Calculated properties

Task: estimate the r²SCAN result for Sc2CrCo3 in #194.
Answer: mean Bader basin volume (Sc) 11.1 Å³, mean Bader basin volume (Cr) 15.0 Å³ and mean Bader basin volume (Co) 16.6 Å³